Computed values

| crystal | symmetry | method | mean electron mass [electron masses] |
|---|---|---|---|
| monoclinic Mg$_4$InGaSb$_2$N$_8$ | Pm | DFT (LDA) | 0.16 |
| orthorhombic BeCd$_3$S$_2$Te$_2$ | Fmm2 | mBJ | 0.23 |